Zn2TiO4 (P-3m1) was studied in r2SCAN+rVV10, where its formation energy equals -2.24 eV per atom. When Zn2TiO4 (Fd-3m) is measured, the formation enthalpy is -1650 kJ/mol (298 K).

Within SOGGA, TiNb2Ru5Al2 (P4/mmm) is found to have a formation energy of -0.55 eV per atom.

Within r2SCAN+rVV10, PdCuZn (I4mm, #107) is found to have a formation energy of -0.30 eV per atom.

K₂Ag₄BiAs (Pmm2, #25) was studied in r2SCAN+SOC, where its formation energy equals -0.16 eV per atom.

Within MACE-MPA-0 (machine-learned potential), CaRhP (I4₁md, #109) is found to have a formation energy of -1.01 eV per atom.

Within r2SCAN, WPt₃ (Pm-3m, #221) is found to have a formation energy of -0.01 eV per atom.

Within PBEsol, Ca₄H₃F₅ (P-43m, #215) is found to have a formation energy of -2.69 eV per atom.

PdPt₅ (C2/m, #12) was studied in PBEsol, where its formation energy equals -0.02 eV per atom.

YSc6AlN8 (Cmmm) was studied in BEEF-vdW (remark: doubtful: it includes the strain energy of another functional's geometry), where its formation energy equals -1.71 eV per atom.

Within SOGGA11, Ag₂Al₂SSe₃ (C2, #5) is found to have a formation energy of -0.63 eV per atom.

Zn₂Cu₃Ge (R-3m, #166) was studied in HSE06 (remark: doubtful: it includes the strain energy of another functional's geometry), where its formation energy equals 0.00 eV per atom.

Ti₃S (R-3c, #167) was studied in vdW-DF2, where its formation energy equals -0.52 eV per atom.